formula  space group  theory  result
Y2IrIn  P4/mmm  r2SCAN  volume 23 Å³/atom
MgAg2ZnGa  P3m1  r2SCAN  states at the Fermi level per eV per atom of its element (Ag 4d) 0.037; states at the Fermi level per eV per atom of its element (Zn 3d) 0.006; states at the Fermi level per eV per atom of its element (Ga 4s) 0.046; states at the Fermi level per eV per atom of its element (Ga 4p) 0.55